Computed values

r2SCAN+rVV10 gives Nb$_{3}$Mo$_{3}$PtAl (space group Pmm2, no. 25) an atomic volume of 16.3 A^3/atom.

PET-MAD-S 1.6 (machine-learned potential) gives Ta5VN6 (space group P-6) an arithmetic mean of the Voigt and Reuss shear moduli of 163.2 GPa, a VRH-averaged elastic modulus E of 407.7 GPa, a C$_{11}$ of 468.8 GPa, a C$_{12}$ of 218.4 GPa, a C$_{13}$ of 111.4 GPa and a C$_{33}$ of 619.5 GPa.